{"compound": "marcasite-type FeSe₂", "method": "r2SCAN meta-GGA", "energy offset between the first and second valence bands [eV]": 0.21}
{"compound": "C₁₀H₁₁ClN₂O₂S", "space_group": "No. 2", "method": "r²SCAN+rVV10", "energy offset between the first and second valence bands [eV]": 0.15}
{"compound": "BaNiF₆", "space_group": "No. 166", "method": "r²SCAN+U", "energy offset between the first and second valence bands [eV]": 0.26}
{"compound": "Ag2HfF6", "space_group": "P-62m", "method": "r2SCAN meta-GGA", "energy offset between the first and second valence bands [eV]": 0.00}